First-principles data

[optB88-vdW] ordered Mg0.5Cd0.5SnP2 in #82: heat of formation = -0.23 eV/atom
[GGA-PBEsol] La2 Pt2 Zn1 in #71: heat of formation = -0.91 eV/atom
[GGA-PBEsol] N4 Ru1 Ta3 in #164: heat of formation = -0.79 eV/atom
[HSE06 hybrid DFT] Ba1 Ga2 Pt1 in #166 (remark: doubtful: it includes the strain energy of another functional's geometry): heat of formation = -0.75 eV/atom
[GGA-PBEsol] As1 Ga1 In5 P1 Sb4 in #8: heat of formation = -0.10 eV/atom
[RPA@PBEsol] TiAgAl2 in Fm-3m (remark: doubtful: it includes the strain energy of another functional's geometry): heat of formation = -0.06 eV/atom
[HSE06 hybrid DFT] ZnGa2SnN4 in I-4 (remark: doubtful: it includes the strain energy of another functional's geometry): heat of formation = -0.25 eV/atom
[vdW-DF2] Au1 Ba2 Cu1 in #225 (remark: doubtful: it includes the strain energy of another functional's geometry): heat of formation = -0.60 eV/atom